Calculated properties

| Crystal | Symmetry | Case | Functional | Result |
|---|---|---|---|---|
| Mg$_{2}$PdAg | Fm$\bar{3}$m | wavelength: 633, thickness: 10 | DFT-PBEsol | minimum ħω_p over polarizations 8.16 eV; principal plasma energy ratio ħω_p,mid/ħω_p,max 1; reflectance at 633 nm 82 %; plasmonic figure of merit −ε′/ε″ at 633 nm 2.68; CIELAB L* 82; a* value 16 |
| KBi | Pmma | wavelength: 1550, thickness: 10 | DFT-r2SCAN | minimum ħω_p over polarizations 1.90 eV; principal plasma energy ratio ħω_p,mid/ħω_p,max 0.50; photon-energy span of the optically clear window above the lowest-lying plasmon mode 0.00 eV; reflectance at 1550 nm 33 %; plasmonic figure of merit −ε′/ε″ at 1550 nm 0.00; CIELAB L* 77 |
| SrPtSb | P$\bar{6}$m2 | - | DFT-r2SCAN | minimum ħω_p over polarizations 2.85 eV; solar absorptance α$_{s}$ (flat surface) 51 %; plasmonic figure of merit −ε′/ε″ at 633 nm 0.42; reflectance at 633 nm 50 %; light transmittance τ$_{v}$ of a layer of thickness 10 nm under daylight illumination 59 % |
| LiSiSb | F$\bar{4}$3m | - | DFT-r2SCAN | minimum ħω_p over polarizations 4.51 eV; solar absorptance α$_{s}$ (flat surface) 11 %; plasmonic figure of merit −ε′/ε″ at 250 nm 0.00; reflectance at 250 nm 19 %; light transmittance τ$_{v}$ of a layer of thickness 10 nm under daylight illumination 20 % |